Crystal	Space group	Theory	Mean density of states in a window of roughly ±0.2 eV centred on E_F [states/eV per atom]
Ta2TiN3 (tantalum titanium nitride)	Amm2, #38	OFR2	0.509